Simulation summary

BeInAl2SiN5 [#9] / HSE / E_f: -1.04 eV atom⁻¹
V4O5F7 [#1] / r2SCAN+U / E_f: -2.77 eV atom⁻¹